- FeTi3(PO4)6 in R3: r2SCAN+U nearest neighbours (P–O) 1.52 Å, nearest neighbours (Ti–O) 1.92 Å, nearest neighbours (Fe–O) 1.98 Å
- Li2Mn3O7 in P-1: r2SCAN+U shifted to the HSE06 gap refractive index at 589 nm (at 36° from a) 2.13, refractive index at 589 nm (at 43° from c) 2.46, refractive index at 589 nm (at 47° from c) 2.48
- SbPS4 in P21/m: r2SCAN+rVV10 hole mass (along b) 0.16 m_e, hole mass (at 12° from c) 1.7 m_e, hole mass (at 12° from the normal to the bc plane) 5.3 m_e
- Sr5Pt2Au in I4/mcm: r²SCAN bulk modulus 36 GPa
- SrPdF6 in R-3: r²SCAN distance to the next valence band 0.13 eV
- RbLu(SeO4)2 in C2/m: r²SCAN electron effective mass 0.61 electron masses
- La4GeSeS2 in P2/m: r2SCAN+rVV10 elastic constant (C46) 23.9 GPa
- BaCaAsF in P4/nmm: r2SCAN+rVV10 formation energy -2.40 eV per atom